DFT results

YRh3Sb (I4mm) by r2SCAN -> formation energy per atom -0.6 eV/atom
orthorhombic TaSi (Cmcm) by r2SCAN -> formation energy per atom -0.4 eV/atom
rhombohedral Li4Sn2Si3O12 (R-3c) by r2SCAN -> formation energy per atom -2.4 eV/atom
tetragonal HeTa54 (P-4m2), no spin by r2SCAN -> formation energy per atom 0.1 eV/atom
beta-CsBiS2 (P2_1/c) by r2SCAN -> formation energy per atom -0.9 eV/atom
monoclinic FeSbSe (P2_1/c) by r2SCAN -> formation energy per atom -0.1 eV/atom
Tb3Dy2Se6 (C2/m) by r2SCAN+rVV10 -> formation energy per atom -2.2 eV/atom
monoclinic HfGe2O6 (C2/c) by r2SCAN -> formation energy per atom -2.4 eV/atom